Calculated properties

With r2SCAN+rVV10, we obtain for tetragonal Hf0.5Zr0.5O2:La,Ta (P42/nmc, 6.25% La and 6.25% Ta relative to all cations) (clamped to the polar phase's (001) plane at 0% biaxial strain, in its own lowest orientation, one quasi-random Hf14Zr14La2Ta2O64 cell) (remark: the tetragonal cell is distorted, and is tetragonal only on average) a crystal volume per cation-sublattice site of 34.17 Å3 and an in-plane film stress, averaged over the two in-plane directions (tensile > 0) of -0.3 GPa.
With DD-r2SCAN, we obtain for Mo at the Hf position in monoclinic hafnium dioxide (net spin 1 μB at charge -3 and 0 μB at charge -4, in a metastable form at charge -3) (remark: one charge is never the lowest (negative U)) a configuration-coordinate difference ΔQ between the q = -3 and q = -4 equilibrium geometries of 3.09 amu^½ Å and a peak atomic displacement for the -3/-4 charge-state pair of 0.22 Å.
Calculations on substitutional Ru in cubic W (tungsten) (Im-3m) with PBEsol on r2SCAN geometries (remark: not checked against measurements) yield a dissolution energy of Ru, referenced to bulk Ru of 0.86 eV.
Calculations on a 2-atom Ru cluster on the bare IrO2(110) surface (lowest form found, unreacted with the surface) with DFT-PBEsol (remark: the same calculation in r2SCAN+rVV10 missed its lab check; the thin slab distorts) yield an energy per atom relative to the bulk metal of 2.06 eV and an E_b/n relative to isolated gas-phase atoms (positive = bound) of 5.71 eV.
Calculations on dissociative electron attachment to gas-phase WF2Cl yielding WF2⁻ + Cl with B2GP-PLYP-D3(BJ)//ωB97X-D3(BJ) (remark: not checked against measurements; a ground state's spin is unsure) yield a 0 K thermochemical limit for the reaction of 2.97 eV.
With PBEsol on r2SCAN geometries, we obtain for an extra Li atom in hydrogenated amorphous silicon nitride (SiN:H) with 20% H (charge +1, mean over cells) (remark: not checked against measurements; the glass is a bond-switching model) a barrier to diffuse 10 Å from its lowest-energy site of 1.09 eV.
With DFT-HSE06, we obtain for H interstitial near the amorphous Al2O3/amorphous In3GaZn2O8 interface (3.2 Å into the amorphous Al2O3 from interface 1, bonded to 1 O at charge +1, bonded to 2 Al + 1 Zn at charge -1) (remark: one site in one model; this method missed its lab check) an isotropic H-1 hyperfine coupling constant of the atom with the largest spin density, charge state 0 of 1344.0 MHz.
With r2SCAN+rVV10, we obtain for wurtzite GaN containing 33.3 at.% indium relative to total cations ((0001) film at +1% biaxial strain, one quasi-random Ga32In16N48 cell, single domain) (remark: not checked against measurements) a piezoelectric stress constant e33 of 1.12 C/m2, a piezoelectric stress constant e31 of -0.42 C/m2, a piezoelectric stress constant e15 of -0.31 C/m2 and an effective thin-film piezoelectric coefficient e31,f of -0.77 C/m2.
With DFT-r2SCAN, we obtain for an O atom (bonded to 3 In and 1 Zn; 3.60 Å from the defect) at an O vacancy (charge 0; the missing O was bonded to 3 In; nearest metals In at 1.7 Å, In at 2.1 Å, In at 2.1 Å, In at 3.1 Å and In at 3.6 Å) in non-crystalline In–Ga–Zn oxide with [In]:[Ga]:[Zn] = 10:1:1 (remark: such values missed their lab check; a learned potential made the glass) a ¹⁷O QCC (C_Q) of 3.76 MHz and an electric-field-gradient (EFG) asymmetry η of 0.34.
With HSE06-D3(BJ)//r2SCAN+rVV10, we obtain for the reaction Cl* + H* → HCl(g) (recombinative desorption) at neighbouring atoms of two dimers in one row (Ge-Cl and Ge-H) on Ge(001)-(2×1):H (H-capped apart from the reacting sites, first atom dimer-bonded to one Sb) (no H on Sb, 2.56 nm² cell) (remark: r2SCAN+rVV10 missed its lab check on barriers; no saddle was found) an energy barrier of 2.31 eV.
Calculations on B-substituted Al3Sc(111) (one Al replaced in the terminating Al/Sc plane) (B relaxes off the site) with r2SCAN+rVV10 on rescaled rev-vdW-DF2 geometries (remark: the same calculation in rev-vdW-DF2 missed its lab check on pure metals) yield an energy change on replacing one aluminum atom with boron drawn from gaseous BH3 less 3/2 H2, the removed atom going to solid aluminum of 0.77 eV and a segregation energy E_seg with respect to the same type of site at a depth of 4.9 Å (negative if this site is favoured) of -0.37 eV.
Calculations on a top Hf atom (originally bonded to 6 F) carrying 2 CH3 (the surface has 2 F fewer) on amorphous HfOF2 (1.39 nm² cell) with r2SCAN+rVV10 (remark: one site of one small amorphous model) yield a Hf Bader charge of 2.66 e, an overall QTAIM (Bader) charge of the ligands of -1.05 e, a distance the Hf atom is displaced outwards of -0.16 Å, a minimum bond length of the Hf atom to the surface of 2.02 Å and a number of surface atoms still bonded to the Hf atom of 5.
With PBEsol on HSE06 geometries, we obtain for N at the O position next to As at the Si position in α-quartz silicon dioxide (P3221) (charge +1, spin 1/2, about C1 symmetry, nucleus: Si with 3 O at 1.59 to 1.60 Å and 1 N at 1.76 Å, 1.76 Å from the atom with the most spin) (remark: the isotropic part lacks core polarization) an isotropic hyperfine constant a(²⁹Si) of 27.7 MHz and a ²⁹Si anisotropic hyperfine parameter b (with A∥ = a + 2b) of -0.36 MHz.
Calculations on the gas-phase dissociation CuF(vtms)⁻ → Cu(vtms)⁻ (as loosely held pieces) + F (vtms: vinyltrimethylsilane) with ωB97M-V//ωB97X-D3(BJ) (remark: not checked against measurements) yield a dissociation energy at 0 K of 5.32 eV.
Calculations on the gas-phase ligand exchange Pt(acac)2 + BH3 → PtH(acac) + BH2OC(CH3)(CHC(CH3)(O)) (acac: acetylacetonate) with PBE0-D3(BJ)//ωB97X-D3(BJ) (remark: not checked against measurements) yield a Δ_rH(298 K) of -19.6 kJ mol⁻¹.
With PBEsol on HSE06 geometries, we obtain for substitutional Zn next to substitutional B in diamond cubic silicon (Fd-3m) (charge 0, spin 1/2, about Cs symmetry, nucleus: Si with 3 Si at 2.32 to 2.36 Å and 1 Zn at 2.42 Å, with the most spin, mean of 2 alike) (remark: the ground state is unsure; probably depends on the cell's size) a net spin within the atom's Voronoi cell of 0.099 electrons.